DFT results

V6GaFe [Pm-3, cubic] by SCAN -> density of electronic states g(E) within roughly 0.2 eV on either side of the Fermi level 0.835 states/eV per atom
TaV2C2 [R-3m] by r2SCAN meta-GGA -> density of electronic states g(E) within roughly 0.2 eV on either side of the Fermi level 0.496 states/eV per atom
ScV2 [P6/mmm, hexagonal], +3% biaxial strain in the (0001) plane, other dimensions held by r2SCAN meta-GGA -> density of electronic states g(E) within roughly 0.2 eV on either side of the Fermi level 0.824 states/eV per atom, mean Fermi velocity ⟨vF⟩ 3.108 10⁵ m/s, strain energy 26.73 meV atom⁻¹, mean biaxial stress (tension positive) 8.162 GPa
Sn6Si3C [I-4m2, tetragonal], at 4 GPa by HSE06 hybrid DFT -> density of electronic states g(E) within roughly 0.2 eV on either side of the Fermi level 0.108 states/eV per atom